Within r2SCAN with spin-orbit coupling, self-consistent, Ba2MnPoO6 (No. 225) is found to have a self-consistent anisotropy constant K in r2SCAN of 0.45 MJ/m³ and a self-consistent anisotropy energy per magnetic atom in r2SCAN of 0.396 meV.

Within r2SCAN with spin-orbit coupling, self-consistent, ThMnSi (No. 129) is found to have a self-consistent anisotropy constant K in r2SCAN of 0.68 MJ/m³ and a self-consistent anisotropy energy per magnetic atom in r2SCAN of 0.265 meV.

Rb3CrF6 (Fm-3m) was studied in the calculation of magnetocrystalline anisotropy (cubic symmetry alone, to second order), where its self-consistent anisotropy constant K in r2SCAN equals 0.00 MJ/m³ and its self-consistent anisotropy energy per magnetic atom in r2SCAN equals 0.000 meV.

Within r2SCAN with spin-orbit coupling, self-consistent, Ba5Mn2Te2F10 (No. 166) is found to have a self-consistent anisotropy constant K in r2SCAN of -0.41 MJ/m³ and a self-consistent anisotropy energy per magnetic atom in r2SCAN of -0.552 meV.